Simulation summary

Q: What does r2SCAN give for VCuO2 in R-3m, No. 166?
A: The average discharge voltage to a 0.05 V cutoff vs. Li metal is 0.90 V, the lithium storage capacity with a lower cutoff voltage of 0.05 V is 823 mAh/g and the volume expansion on discharge to 0.05 V vs. Li metal is 86 %.